First-principles data

[DFT-r2SCAN] cubic Cu (copper) (Fm-3m): rigidity modulus = 58 GPa, E-modulus = 154 GPa; vs measured: shear modulus = 45 GPa (fcc), Young's modulus = 125 GPa (fcc)